Computed values

When the (110) facet of D03 Fe3Si (slab: large) is calculated with RPBE, the DFT (RPBE) adsorption energy for O* is -0.64 eV.
We ran r2SCAN on the (210) facet of Tm-Ru-Zn compound TmRuZn in Pnma and found that its surface formation energy is 1.41 J m⁻².
When KCuPdSe5 in P21/m is calculated with r²SCAN+rVV10, the V/N is 24.1 Å³/atom.
We ran r2SCAN on the (111) surface of Ti3Cu4Al2 in Cmcm and found that its surface formation energy is 2.08 J m⁻².
We ran r2SCAN on the (10-12) facet of YHf2N3 (yttrium hafnium nitride) in P-3m1 (slab: large) and found that its r2SCAN-calculated hydrogen adsorption energy ΔE_H is -0.665 eV.
We ran r²SCAN+rVV10 on the (310) surface of Gd4As3 in I-43d and found that its surface formation energy is 1.21 J m⁻².
When PtSeS in P3m1 is calculated with r²SCAN+rVV10, the magnetic moment per atom is 0.00 μB/atom.
When the (111) facet of Ca3SnTe4 (calcium tin telluride) in P4/mmm is calculated with r2SCAN, the surface formation energy is 0.36 J m⁻².
We ran LDA on the (111) facet of B2 YRh and found that its work function φ is 3.55 eV.
We ran r²SCAN+rVV10 on CdBeTe2 (cadmium beryllium telluride) in I-42d and found that its magnetic moment per atom is 0.00 μB/atom.
We ran HSE06 on Zn3Ni36FeO40 (zinc nickel iron oxide) in P-1 (remark: the magnetic order is undecided) and found that its magnetic moment per atom is 0.05 μB/atom.
When La2ZrN3 (lanthanum zirconium nitride) in P-3m1 is calculated with r2SCAN, the calculated band-gap energy is 0.00 eV.